Q: What does HSE06 on r2SCAN geometries give for a Zn atom (bonded to 4 O; 3.94 Å from the defect) at an O vacancy (charge 0; the missing O was bonded to 1 In, 1 Ga and 2 Zn; nearest metals Ga at 1.7 Å, In at 1.8 Å, Zn at 2.5 Å, Zn at 2.6 Å and Ga at 3.4 Å) in amorphous InGaZnO4 cooled from the melt at 270 K/ps (remark: such values missed their lab check; a learned potential made the glass)?
A: The quadrupole coupling C_Q of ⁶⁷Zn is -26.1 MHz.